First-principles data

Task: estimate the r2SCAN result for Sn_In (next to 2 P and 2 Sb) in In2Ga8P5Sb5 [Cm, no. 8] (on 1 of 4 sublattice sites).
Answer: unit-cell parameter a 34.16 Å, b 4.183 Å, c-axis length 7.206 Å, mean distance between the dopant and its 4 nearest neighbours 2.722 Å and change in cell volume per atom 0.574 %

Q: What does r2SCAN+D3(BJ)-ATM+SOC give for In2GeTe(110) surface [I-42d, no. 122] (9.0 Å thick)?
A: The specific surface energy is 0.53 J m-2.

Q: What does r2SCAN give for VNbCSn [P-6m2, no. 187]?
A: The E_f is -0.45 eV per atom.

Task: estimate the HSE06 result for LiMgCl2Br [P21/m].
Answer: calculated direct band gap 6.167 eV

Task: estimate the r2SCAN+rVV10 result for the (110) surface of Zr5Ru4Ni [P4/mmm] (9.1 Å film) (remark: doubtful: it includes the strain energy of another functional's geometry).
Answer: specific surface energy 2.32 J m-2

Task: estimate the PBEsol result for Ta2NbWC4 [P4mm, no. 99].
Answer: volume 10.8 Å3/atom

Q: What does MGGAC give for PbCl2F [I4/mmm]?
A: The me* is 0.32 m0.

Q: What does HISS give for N_O (4-fold site) in MgCu2O3 [Pmmn, no. 59] (on 1 of 24 sublattice sites)?
A: The density of states within about 0.4 eV of the Fermi energy is 0.177 states/eV per atom.

Q: What does MS-B86bl give for HfZrTi2N4(110) surface [P4mm, no. 99] (11.0 Å thick) (remark: doubtful: it includes the strain energy of another functional's geometry)?
A: The specific surface energy is 1.20 J m-2.

Task: estimate the PBEsol+DMFT result for Sc substituting for Ca (8-fold site) in Ca4NiO6 [R-3c] (12.5% Sc).
Answer: maximum long-time d-shell magnetic moment in the paramagnetic phase 0.957 μB and instantaneous d-shell moment (maximum over sites) 1.331 μB

Q: What does HSE06 give for NiZnAs(001) surface [P4/nmm, no. 129] (22.1 Å thick) (remark: doubtful: it includes the strain energy of another functional's geometry)?
A: The specific surface energy is 1.00 J m-2.

Task: estimate the LDA result for neutral Ge_i in La3AgAl3Ge2 [P31m, no. 157] (27-atom cell, μi = μi(pure element)) (remark: doubtful: it includes the strain energy of another functional's geometry).
Answer: formation energy -0.02 eV

Task: estimate the TM result for neutral Nb_Ta (next to 8 Ta) in Ta6NbMo [Cmmm, no. 65] (32-atom cell, μi = μi(pure element)) (remark: doubtful: it includes the strain energy of another functional's geometry).
Answer: formation energy -0.03 eV

Q: What does PBEsol give for a slab cut parallel to the (100) plane of KNa2VSe4 (thickness ≈ 11 Å, indices referred to the ordered cell, S substituted for the outermost Se)?
A: The calculated Eg is 1.07 eV.

Task: estimate the rev-vdW-DF2 result for neutral V_Ge in Pt7Ge [Fm-3m, no. 225] (supercell size: 32 atoms, chemical potential limit: Pt-rich).
Answer: formation energy 0.48 eV

Q: What does r2SCAN give for C substituting for N (site 2 of 6) in TaW4MoN6 [P3m1] (1 in 24)?
A: The substitution energy is 1.31 eV.

Task: estimate the LDA result for Br_S (site 1 of 4) in HfZrNb2S8 [C2/m, no. 12] (on 1 of 16 sublattice sites) (remark: doubtful: it includes the strain energy of another functional's geometry).
Answer: substitution energy -0.39 eV

Q: What does HSE06 give for BaAg2AlSe4 [I222, no. 23]?
A: The density of states within about 0.4 eV of the Fermi energy is 0.261 states/eV per atom.

Q: What does r2SCAN give for Cd_Si in SrSi2-type BaSi2 (3.12% Cd doping)?
A: The unit-cell parameter a is 6.760 Å, the mean distance between the dopant and its 3 nearest neighbours is 2.606 Å and the change in cell volume per atom is 0.892 %.

Q: What does r2SCAN+SOC give for Ir3Rh3Pt(0001) surface [R-3, no. 148] (8.8 Å thick) (remark: doubtful: it includes the strain energy of another functional's geometry)?
A: The specific surface energy is 2.23 J m-2.

Q: What does HSE06 give for the (11-20) surface of Hf3N4 [R-3m] (5.1 Å film)?
A: The EA is 2.26 eV.

Q: What does rev-vdW-DF2 give for Y2Pt3PdGe4 [P-4m2]?
A: The density of states within about 0.4 eV of the Fermi energy is 0.493 states/eV per atom.

Q: What does GAM give for Ga2Al2PSb3 [Pmm2, no. 25] (remark: doubtful: the gap is so narrow that the bands may be inverted)?
A: The directionally averaged hole effective mass (harmonic mean) is 0.075 m0.

Task: estimate the HSE06 result for EuGa(001) surface [C2/m, no. 12] (15.7 Å thick) (remark: doubtful: it includes the strain energy of another functional's geometry).
Answer: specific surface energy 0.46 J m-2

Q: What does r2SCAN give for K_Cs in CsMg2Zn2As3 [P-4m2, no. 115] (on 1 of 4 sublattice sites)?
A: The substitution energy is 0.31 eV.

Task: estimate the sX-LDA result for ordered NbAs0.5P0.5 [C2, no. 5] (remark: doubtful: the k-points may have missed a band edge, or a crossing of bands).
Answer: calculated highest occupied to lowest unoccupied eigenvalue gap 0.182 eV

Q: What does r2SCAN give for β-RbCrCl3(110) surface (12.0 Å thick) (remark: not the ground state)?
A: The EA is 2.72 eV.

Q: What does r2SCAN give for Hf2NiSi2 [P4/mbm, no. 127]?
A: The density of states within about 0.4 eV of the Fermi energy is 0.354 states/eV per atom, the Hill-averaged shear modulus GH is 102.1 GPa, the Young's modulus (Voigt–Reuss–Hill average) is 255.0 GPa, the C11 is 258.4 GPa, the C12 is 113.8 GPa and the C13 is 126.5 GPa.

Q: What does PBEsol give for the (110) surface of MnCu3Al4 [P4/mmm] (10.3 Å film)?
A: The calculated Eg is 0.00 eV.

Q: What does N12 give for the (11-20) surface of Cs3Rb3Bi2 [P3m1] (16.1 Å film) (remark: doubtful: it includes the strain energy of another functional's geometry)?
A: The specific surface energy is 0.13 J m-2.

Q: What does PET-OMat-S (machine-learned potential) give for Sc3Mn2IrGe3 [Amm2, no. 38]?
A: The E_f is -0.70 eV per atom.

Task: estimate the PBEsol result for Na substituting for Sc in Sc6WO12 [R-3] (16.7% Na).
Answer: total magnetization of the cell 2 μB and largest atomic spin magnetic moment 0.449 μB